Crystal	System	Theory	Remark	Result
CH₄(ads) → CH₃(ads) + H(ads) on Si-terminated IrSi(011) (axes b < a < c)	-	optB88-vdW//rev-vdW-DF2	the same calculation in rev-vdW-DF2 missed its lab check	E_a from the adsorbed reactant 1.22 eV; TS energy vs. gas-phase reactant 1.03 eV
4-formula-unit SrTiO₃ perovskite supercell with 1 La substituted for Sr and 1 Al for Ti	lowest-energy configuration found, (001) film under +1% biaxial strain, space group P1, pseudocubic axes with a ≤ b	LDA	not checked against measurements; for one orientation of the dopants; the cell is polar, so this may be a frozen ferroelectric's response; omits the quantum motion that keeps real SrTiO3 non-polar; includes local shifts around the defects	formal-charge ionic polarization 3.3 μC/cm²